Computed values

[ωB97X-D3(BJ)] the transition state of the gas-phase oxidative addition PtCl2(CO)2 + CH3OH → PtH(CH3O)Cl2(CO)2, singlet path: O-H distance (breaking bond) = 1.45 Å, O-H Mayer bond order (breaking bond) = 0.29, Pt-O distance (forming bond) = 2.04 Å, Pt-O Mayer bond order (forming bond) = 0.59, Pt-H distance (forming bond) = 1.62 Å, Pt-H Mayer bond order (forming bond) = 0.58
[ωB97X-D3(BJ)] the gas-phase oxidative addition Pt(CH3)2 + H2O → PtH(CH3)2(OH): O-H distance (broken bond, in the product) = 3.34 Å, O-H Mayer bond order (broken bond, in the product) = 0.07, Pt-O distance (new bond in the product) = 1.96 Å, Pt-O Mayer bond order (new bond in the product) = 0.75, Pt-H distance (new bond in the product) = 1.53 Å, Pt-H Mayer bond order (new bond in the product) = 0.84
[ωB97X-D3(BJ)] gas-phase oxidative addition Ir(C2H4)(acac) + H2O → IrH(C2H4)(acac)(OH), acac: acetylacetonate: O-H distance (broken bond, in the product) = 2.93 Å, O-H Mayer bond order (broken bond, in the product) = 0.02, Ir-O distance (new bond in the product) = 1.94 Å, Ir-O Mayer bond order (new bond in the product) = 0.94, Ir-H distance (new bond in the product) = 1.53 Å, Ir-H Mayer bond order (new bond in the product) = 0.96
[ωB97X-D3(BJ)] the gas-phase oxidative addition Ir(MeCp) + CH3OH → IrH(CH3O)(MeCp): O-H distance (broken bond, in the product) = 2.46 Å, O-H Mayer bond order (broken bond, in the product) = 0.00, Ir-O distance (new bond in the product) = 1.91 Å, Ir-O Mayer bond order (new bond in the product) = 0.93, Ir-H distance (new bond in the product) = 1.60 Å, Ir-H Mayer bond order (new bond in the product) = 0.96